First-principles data

r2SCAN+rVV10 gives the reaction O-H* + SiMe3Cl → O-SiMe3* + HCl (first ligand exchange) on hydroxylated α-Al2O3 substrate, (0001) face, bridging OH site density 15.3 nm⁻² (1.37 nm² surface cell) a zero-point correction to Ea from the adsorbed state of -0.04 eV, a zero-point energy correction to the transition-state energy relative to the separated reactants of -0.05 eV, a ZPE correction to the adsorption energy of the unreacted adsorbed state of 0.00 eV and a ZPE contribution to the overall reaction energy, with reactants and products both at infinite separation of -0.16 eV. RPBE//rev-vdW-DF2 gives an adlayer of NiCp on Al/Ni-terminated NiAl(110) (surface cell area 1.64 nm²) (remark: not checked against measurements) an average formation energy per adsorbate at a coverage of 4.3 nm⁻², relative to bulk Ni and gas-phase CH4 and H2 of 7.19 eV. rev-vdW-DF2 gives the (221) surface plane of PtAl2 (platinum dialuminide) in Fm-3m (outer planes as cut: Al2/Pt/Al2/Pt at depths of 0.0/0.5/1.0/1.5 Å) (remark: not checked against measurements; the surface reconstructs far from this termination) an E_surf (at mid-range chemical potentials) of 1.39 J/m^2, an E_surf (Al-poor limit) of 1.44 J/m^2 and an E_surf (Al-rich limit) of 1.33 J/m^2. r2SCAN+rVV10 on rescaled rev-vdW-DF2 geometries gives I substituting for one Ir atom in the outermost plane of stepped Ir(211) (relaxed I position: off-site) (remark: the same calculation in rev-vdW-DF2 missed its lab check on pure metals; metastable, as the impurity lies lower away from the site) an incorporation energy of I in place of Ir (I supplied by gaseous HI minus ½ H2, displaced atom going to crystalline Ir) of -1.94 eV and a ΔE_seg (this site minus the equivalent site at 4.6 Å depth) of -6.87 eV. r2SCAN-D4//ωB97X-D3(BJ) gives the gas-phase reaction Si(CH3)3(N(CH3)2) + cyclo[OSiH2OSiH2OSiH2] → Si(CH3)3(OSiH2OSiH2OSiH2N(CH3)2) (second reactant: a molecular model of a siloxane ring of three Si; surface modeled: silica) (remark: not checked against measurements) a ΔH of reaction at 298 K of -52.1 kJ/mol. r2SCAN with half a core hole gives an O atom (of a hydroxyl; neighbours Ga at 1.95 Å (which has 5 O), In at 2.09 Å (6 O), In at 2.49 Å (6 O); H at 0.971 Å; 0.97 Å from the defect) at interstitial H (charge +1; as a hydroxyl; nearest metals Ga at 2.5 Å, Ga at 2.6 Å, In at 2.7 Å, In at 3.0 Å and In at 3.0 Å) in amorphous ternary oxide containing indium and gallium in a mole ratio of 1 to 1 (remark: such values missed their lab check; a learned potential made the glass) an O K-edge absorption onset shift relative to the same atom without the defect of 2.63 eV and a shift in the center of gravity of the O K-edge absorption relative to the same atom without the defect of 1.53 eV. transition-state theory on optB88-vdW//r2SCAN+rVV10 predicts that the reaction Mo(C6H6)2 → Mo(C6H6)* + C6H6* at a full inhibitor layer of acetylacetone (enol) (bound by Hacac → C5H7O2* + ½ H2; 2.7 per nm²) on W(110) (clean surface) (supercell area 1.48 nm², p_gas = 10 Pa) (remark: not checked against measurements; a structure isn't fully relaxed; from a constrained structure, not a true saddle; the final products' energy is unknown; the inhibitors move aside, over an unknown barrier; with estimated vibrations) has a log10 of the net turnover frequency in s⁻¹ at 150 °C, neglecting competing reactions of -64.0, a log10 of the net turnover frequency in s⁻¹ at 250 °C, neglecting competing reactions of -52.1 and a log10 of the net turnover frequency in s⁻¹ at 350 °C, neglecting competing reactions of -43.9. LDA gives Si-doped monoclinic Hf0.5Zr0.5O2 (P21/c) with 6.25% of cation sites substituted (coherent with the (001) plane of the polar phase at -1% biaxial strain, in its own most stable orientation, one SQS supercell (Hf15Zr15Si2O64)) (remark: not checked against measurements; the monoclinic phase is strongly distorted) a mean static relative permittivity at constant strain of 18.4, a static κ normal to the film at fixed strain, long axis out-of-plane, 2-fold axis in-plane of 16.6, an ε∞ (mean) of 5.04, a lowest principal clamped static permittivity ε^S of 16.2, an ε2^S (static, ε1^S ≤ ε2^S ≤ ε3^S, principal values) of 17.5 and a largest principal static dielectric constant at fixed strain of 21.5. rev-vdW-DF2 gives surface-bound CH2N on silicon-terminated Mo5Si3(110) a sum of net atomic Bader charges over the adsorbate of -1.23 e, an adsorption-induced work function change at a coverage of one adsorbate per 1.01 nm² of -0.26 eV and a wavenumber of the stiffest harmonic adsorbate mode of 3071 1/cm. r2SCAN on r2SCAN+rVV10 geometries gives a free-standing (010) film of 10 cation layers cut from β (C2/m) Ga2O3 (indexed on a 12.2 × 3.0 × 5.8 Å cell, with 2 H2O taken up on each face per 69 Å² cell) (remark: not checked against measurements) an energy relative to the bulk β (C2/m) phase and free H2O at 0 K of 158.2 meV per cation. transition-state theory on HSE06-D3(BJ)//r2SCAN+rVV10 predicts that the reaction [C2H5O]* + Ru(tmm)(CO)3 → [C2H5O]Ru(tmm)(CO)2* + CO (Ru(tmm)(CO)3 = tricarbonyl(trimethylenemethane)ruthenium) at a full inhibitor layer of ethanol (bound by EtOH + OH* → C2H5O* + H2O; 4.1 per nm²), less one molecule per cell, on amorphous TiO2 with 4.1 OH per nm² (1.46 nm² cell, gas at 10 Pa) (remark: not checked against measurements; an unconfirmed saddle; one patch of a glass that a learned potential made; with estimated vibrations) has a log10 of the net turnover frequency in s⁻¹ at 150 °C, neglecting competing reactions of -13.5, a log10 of the net turnover frequency in s⁻¹ at 250 °C, neglecting competing reactions of -11.1 and a log10 of the net turnover frequency in s⁻¹ at 350 °C, neglecting competing reactions of -9.5. r2SCAN+rVV10 gives the reaction AlMe3 → C3H8Al* + H* (by C-H scission; AlMe3 = trimethylaluminium) on native copper oxide modeled as Cu2O(100) with 5.6 bridging OH nm⁻² (1.43 nm² supercell) a final-state (FS) bond length of the new H–O bond of 0.96 Å and a final-state (FS) bond length of the new C–Cu bond of 1.90 Å. HSE06 on r2SCAN+rVV10 geometries predicts that polar orthorhombic (Pca21) HfO2 (clamped to the polar phase's (001) plane at 0% biaxial strain, in its own lowest orientation) (remark: not checked against measurements) has an energy of the highest filled state with respect to the polar Pca2_1 film's, with the anions as the alignment reference of 0.00 eV and a CBM relative to the polar Pca21 film's CBM, anion-aligned of 0.00 eV. rev-vdW-DF2 predicts that a single phosphorus solute atom on a substitutional site 1.2 Å below the (110) surface of copper (relaxed P position: off-site) has a P z-coordinate relative to the top atoms of the clean slab (positive towards vacuum) of 0.84 Å, an off-site displacement of P of 2.00 Å, a P–Cu NN distance of 2.27 Å, a net charge on phosphorus (Bader partitioning) of -0.33 e and a maximal displacement magnitude among host atoms of 0.12 Å. HISS predicts that an O vacancy with added H near the interface of amorphous Al2O3 on amorphous InGaZnO4 (2.5 Å into the amorphous InGaZnO4 from interface 2) (remark: one site in one model; the glass itself may hold the carrier; the passivant doesn't stay bonded at the defect; includes a wider rearrangement of the stack; its depth differs with its charge; the same calculation in HSE06 missed its lab check) has a thermodynamic charge-state transition energy (+3/+1) measured from the valence band top of amorphous InGaZnO4 of 3.29 eV. optB88-vdW//r2SCAN+rVV10 predicts that the reaction SiMe2(nBu)(NMe2) → C8H20NSi* + H* (by C-H scission, on the surface's metal atoms; SiMe2(nBu)(NMe2) = butyl(dimethylamino)dimethylsilane) on TiN(100) (clean surface) (1.16 nm² supercell) (remark: r2SCAN+rVV10 missed its lab check on barriers; crowded by its periodic images) has a reaction barrier from the adsorbed state of 1.55 eV and an ETS relative to the separated reactants of 0.04 eV. GGA-PBEsol predicts that polar o-ZrO2 co-doped on the cation sublattice with La (6.25%) and Ta (6.25%) (coherently strained (001) film, 0% biaxial, disorder represented by one Zr28La2Ta2O64 quasirandom cell, single ferroelectric domain, 1-axis long, 3-axis parallel to the fluorite-referenced polarization) (remark: not checked against measurements) has an e33 of -1.73 C/m2, an e31 of -1.76 C/m2, an e32 of -1.70 C/m2, an e15 of -0.26 C/m2 and an e24 of 0.83 C/m2. r2SCAN-D4/SMD//B3LYP-D4 predicts that the cleavage of the Ge–Ge bond in GeH2(GeH3)-GeH3 (Ge cluster model) by NH3 in aqueous solution (with 3 extra water molecules treated explicitly, 1 mol L⁻¹ etchant, direct pathway involving no adduct) (remark: this method missed its lab check; the change with temperature is unreliable; ωB97M-V's barriers for Ge and SiGe are far above those from measured etch rates) has a log10 of the Eyring rate constant per bond (s⁻¹) at 80 °C and 1 M etchant of -10.5. PBE0-D3(BJ) predicts that the gas-phase reaction AlCl2(OH) → AlCl2 + OH (remark: not checked against measurements) has a bond dissociation enthalpy, ΔH_298 of 504.8 kJ/mol and an entropy of reaction, ΔS_rxn (T = 298 K, P = 1 bar) of 150 J/(mol K). r²SCAN predicts that an O atom (bonded to 2 In and 2 Zn; 3.03 Å from the defect) at an O vacancy holding one H (charge -1; as H on metal; the missing O was bonded to 1 In, 1 Ga and 2 Zn; nearest metals Ga at 1.5 Å, In at 1.9 Å, Zn at 2.2 Å, In at 3.0 Å and In at 3.6 Å) in amorphous In-Ga-Zn oxide (In:Ga:Zn = 2:1:2) (remark: such values missed their lab check; a learned potential made the glass; metals trap two of the electrons, and in HSE06 such forms are almost never as stable as charge +1) has a ¹⁷O quadrupolar coupling constant C_Q of -2.41 MHz and an asymmetry parameter of the nuclear quadrupole interaction of 0.53. r²SCAN gives an O atom (bonded to 1 In and 2 Ga; 2.68 Å from the defect) at interstitial H (charge -1; as a hydroxyl; nearest metals Zn at 2.4 Å, In at 2.7 Å, In at 2.8 Å, Ga at 2.9 Å and In at 3.1 Å) in a-In–Ga–Zn–O with cation ratio In:Ga:Zn = 2:2:1 (remark: such values missed their lab check; a learned potential made the glass; metals trap two of the electrons, and in HSE06 such forms are almost never as stable as charge +1) a ¹⁷O quadrupolar coupling constant C_Q of -4.64 MHz and an asymmetry parameter of the nuclear quadrupole interaction of 0.39. RPBE//r2SCAN+rVV10 gives bis(cyclopentadienyl)ruthenium adsorbed on clean C54-TiSi2(001) (1.57 nm² supercell) (remark: not checked against measurements; includes a rearrangement of the surface; the adsorbed molecule has a nearly broken bond; the slab has a lower form) a molecular ΔE_ads (negative for binding) of -0.40 eV. rev-vdW-DF2 predicts that the elementary step CH2CO* + * → CH2C* + O* on Rh(211) has a length of the breaking C-O bond in the transition state of 1.88 Å, a modulus of the imaginary harmonic frequency of the transition structure on a rigid slab of 449 1/cm, a Bader charge on the adsorbate in the transition state (net) of -0.83 e and a ZPE correction to Ea,fwd of -0.04 eV. HSE06 on r2SCAN geometries gives an O atom (bonded to 1 In and 3 Zn; 3.26 Å from the defect) at an O vacancy holding one H (charge +1; as H on metal; the missing O was bonded to 2 In and 2 Zn; nearest metals Zn at 1.8 Å, Zn at 2.3 Å, In at 2.5 Å, In at 2.6 Å and Zn at 2.8 Å) in amorphous ternary oxide containing indium and zinc in a mole ratio of 1 to 3 (remark: such values missed their lab check; a learned potential made the glass) a ¹⁷O quadrupolar coupling constant C_Q of -2.65 MHz. transition-state theory on r2SCAN+rVV10 gives the reaction Al(CH3)3(g) → Al(CH3)2* + CH3* (dissociative adsorption; Al(CH3)2 goes to the Ga atom and CH3 to the As atom) at two top atoms that surface each other across a trough (bare Ga and bare As) on adsorbate-free GaAs(110) (1.35 nm² surface cell) (remark: this method missed its lab check on barriers) a log10[k(400 °C)/s⁻¹], starting from the adsorbed state of -3.6, a log10[k(550 °C)/s⁻¹], starting from the adsorbed state of -0.5 and a log10[k(700 °C)/s⁻¹], starting from the adsorbed state of 1.7. r2SCAN+rVV10 predicts that a Si atom (bonded to 2 H and 2 I) of intact adsorbed SiH2I2 on Mo(110) with half a monolayer of O adsorbed at three-fold hollows in a (2×1) pattern (0.89 nm⁻² coverage) (remark: at best metastable, as a reacted form is lower) has a d_min(Si–H) of 1.47 Å, a d_max(Si–H) of 1.48 Å, a d_min(Si–I) of 2.44 Å, a d_max(Si–I) of 2.48 Å and a perpendicular height above the outermost heavy atom of the adsorbate-free substrate of 2.9 Å. HSE06-D3(BJ)//r2SCAN+rVV10 gives the etch step (*O)2Si(CH3)2 + HF(g) + H2O(g) → (*O)SiF(CH3)2 + *OH + H2O(g) (HF breaking the Si-O back bond, with H2O as the proton's relay) on amorphous SiO2 with 4.1 Si-CH3 per nm² (at the Si that starts bonded to O at 1.64, O at 1.65, C at 1.84 and C at 1.85 Å, whose 1.65 Å bond breaks, 1.45 nm² cell) (remark: not checked against measurements; a lower adsorbed state, with the proton already passed, may exist; one patch of a glass that a learned potential made; one site of one small amorphous model) a coadsorption energy E_coads of both reactant molecules (negative = bound) of -1.06 eV. r2SCAN+rVV10 predicts that the reaction Cl(g) → Cl(surface) on Cl adsorbed on clean Al(110), coverage 2.2 nm⁻² (0.90 nm² surface cell) (remark: this method missed its lab check) has a mean differential reaction energy over the range from zero to this coverage of -3.86 eV. ωB97M-V//r2SCAN+rVV10 gives the ligand transfer F* + HI → I* + HF, which hands I to a top Zn atom (originally bonded to 4 F and 1 O) on fluorinated ZnO(10-10) in the wurtzite structure, 11.9×10¹⁴ F/cm² (1.34 nm² surface cell) (remark: r2SCAN+rVV10 missed its lab check on barriers; the surface is metastable, as it has a lower form) an energy barrier from the adsorbed state of 0.19 eV, a transition state energy with respect to the separated reactants of -0.17 eV, a barrier for the reverse step, starting from the adsorbed products of 0.82 eV and an effective activation energy Ea,eff (largest uphill climb from any state to a later one, desorption included) of 0.20 eV. r²SCAN gives Re on Al's site in B2 RuAl in Pm-3m (remark: not checked against measurements) an isotropic elastic dipole (positive for lattice expansion) of 3.4 eV. PBEsol ΔSCF on HSE06 geometries predicts that an O atom (bonded to 4 Zr at 2.04 to 2.79 Å; 0.6 Å into the amorphous ZrO2 from the SiO2/ZrO2 interface nearest the channel's upper face) in a stack of ZrO2/SiO2/(001) Si heterostructure (remark: atoms' shifts narrowly missed their lab check; one small model of the interface; a final state kept from drawing electrons into an empty level; includes this model's interface dipole) has an O 1s BE shift (vs. mean line inside the a-SiO2 on top of the channel) of -1.00 eV, an O 1s initial-state shift with respect to the average binding energy in the interior of the amorphous SiO2 on top of the channel of 0.31 eV and a final-state term of ΔBE(O 1s) vs. avg. BE inside a-SiO2 on the channel's top side of -1.31 eV. r2SCAN+rVV10 predicts that the removal of one surface atom as GaF3(g) on initially bare GaN(10-10), after adsorbing 3.0 HF per nm² (0.99 nm² cell) (remark: not checked against measurements; an upper bound) has a removal energy at the easiest site found, with any ligands taken from the surface of 7.03 eV.